Q: What does DFT (r2SCAN) give for PdPt3Cu2 [#70]?
A: The Pd 4d PDOS at EF (states/eV/Pd atom) is 1.14, the Pt 5d PDOS at EF (states/eV/Pt atom) is 1.21 and the Cu 3d PDOS at EF (states/eV/Cu atom) is 0.35.

Task: estimate the DFT (r2SCAN) result for MnRhGa [P63/mmc].
Answer: R(450 nm) 47 %, R(550 nm) 52 %, R(633 nm) 57 % and R(650 nm) 57 %

Q: What does DFT (r2SCAN) give for ordered ZrSb0.5As0.5 [#194]?
A: The number of 4d electrons per zirconium atom in filled states is 3.1, the Zr 4d-band center vs. EF (occupied states) is -2.71 eV, the number of 5s electrons per antimony atom in filled states is 1.5, the Sb 5s-band center vs. EF (occupied states) is -9.79 eV, the number of 5p electrons per antimony atom in filled states is 3.7 and the Sb 5p-band center vs. EF (occupied states) is -3.00 eV.

Q: What does DFT (r2SCAN) give for YMg2Pt9 [#166]?
A: The real part of the dielectric function at 633 nm is -12 and the imaginary dielectric function ε2(633 nm) is 25.

Q: What does DFT (r2SCAN) give for Y3Mg3CuGe2 [#189]?
A: The R(450 nm) is 54 %, the R(550 nm) is 55 %, the R(633 nm) is 55 % and the R(650 nm) is 55 %.

Q: What does DFT (r2SCAN) give for TiRhPdZn [#119]?
A: The calculated band gap Eg is 0.00 eV.

Q: What does DFT (r2SCAN) give for ZrPdAs [#189]?
A: The Zr 4d PDOS at EF (states/eV/Zr atom) is 1.43, the Pd 4d PDOS at EF (states/eV/Pd atom) is 0.29, the As 4s PDOS at EF (states/eV/As atom) is 0.028 and the As 4p PDOS at EF (states/eV/As atom) is 0.084.

Task: estimate the r2SCAN+rVV10 result for PbCdInBr5 [C2/c].
Answer: Bader partial charge averaged over Pb sites 1.21 e, Bader partial charge averaged over Cd sites 1.03 e, Bader partial charge averaged over In sites 0.77 e and Bader partial charge averaged over Br sites -0.60 e

Q: What does hybrid DFT (HSE06) give for BaErAgSe3 [Cmcm] (remark: 4f levels left out)?
A: The calculated smallest valence-to-conduction band separation at the same k-point is 2.35 eV.

Q: What does DFT (r2SCAN) give for La2Au3ZnGa4 [#115]?
A: The number of 5d electrons per lanthanum atom in filled states is 2.2, the La 5d-band center vs. EF (occupied states) is -2.38 eV, the number of 4f electrons per lanthanum atom in filled states is 0.2, the La 4f-band center vs. EF (occupied states) is -1.81 eV, the number of 5d electrons per gold atom in filled states is 9.5 and the Au 5d-band center vs. EF (occupied states) is -5.23 eV.

Q: What does hybrid DFT (HSE06) give for Mg5Bi2 [C2/c]?
A: The calculated band gap Eg is 0.00 eV.

Q: What does r2SCAN+U give for RbMn2PuI8 [#147]?
A: The magnetic polarization J is 0.33 T.

Task: estimate the DFT (r2SCAN) result for Ba2PuTiO6 [Fm-3m].
Answer: magnitude of the spin contribution to the plutonium magnetic moment in the presence of SOC 3.32 μB

Task: estimate the DFT (r2SCAN) result for Y3CoIn [#2].
Answer: plasma frequency ωp 1.69 eV, vF,rms 2.18 ×10⁵ m/s, electrical resistivity times electron MFP 40.6 ×10⁻¹⁶ Ω m², smallest intraband plasma frequency 1.18 eV, Drude plasma energy (maximum over directions) 2.15 eV and resistivity scaling figure of merit ρλ for the best axis 26.5 ×10⁻¹⁶ Ω m²

Task: estimate the r2SCAN+rVV10 result for Rb2HgSnTe4 [#121].
Answer: C11 33.6 GPa, C12 12.8 GPa, C13 10.3 GPa, C33 48.4 GPa, C44 10.7 GPa and C66 11.1 GPa

Task: estimate the DFT (r2SCAN) result for SrPd2SiP [#107].
Answer: rigidity modulus 50.6 GPa, Young modulus 132 GPa, lateral contraction ratio ν 0.30, ρ 6.65 g cm⁻³, bulk modulus 110 GPa and universal anisotropy factor AU 0.33

Task: estimate the DFT (r2SCAN) result for Na3Ce2PuS6 [#12].
Answer: magnitude of the spin contribution to the cerium magnetic moment in the presence of SOC 0.98 μB and magnitude of the spin contribution to the plutonium magnetic moment in the presence of SOC 4.56 μB

Task: estimate the DFT (r2SCAN) result for Sc2ZnAl3 [#166].
Answer: shortest Zn–Al bond length 2.63 Å and shortest Sc–Al bond length 3.08 Å

Q: What does r2SCAN+rVV10 give for Sc4SbTe3 [#139]?
A: The color coordinate L* is 58, the a* value is 1, the b* coordinate in CIELAB colour space is -6 and the C* value in CIELAB color space is 6.

Task: estimate the DFT (r2SCAN) result for Ti12Ga3Al [P4/mmm].
Answer: largest local spin moment inside an integration sphere 0.49 μB and ΔE (lowest non-altermagnetic order minus lowest altermagnetic order) -6.4 meV per magnetic atom

Task: estimate the r2SCAN+rVV10 result for C18H20Li2O12 [#2].
Answer: formation energy per atom -0.65 eV per atom

Task: estimate the DFT (r2SCAN) result for CeIrSn [#189].
Answer: rigidity modulus 53.2 GPa, Young modulus 140 GPa, lateral contraction ratio ν 0.31, ρ 11.4 g cm⁻³, bulk modulus 124 GPa and universal anisotropy factor AU 0.02

Q: What does r2SCAN+SOC give for Ca3In2P4 [#58]?
A: The spin splitting ΔEVB is 0.00 meV, the valence-band spin-splitting coefficient α is 0.00 eV Å, the conduction band spin-splitting energy is 0.00 meV and the coefficient α of the linear-in-k spin splitting in the conduction band is 0.00 eV Å.

Task: estimate the DFT (r2SCAN) result for YPd5Si [P4/mmm].
Answer: ε2 at 3 eV excluding the intraband (Drude) term 14 and ε2 at 5 eV excluding the intraband (Drude) term 8.3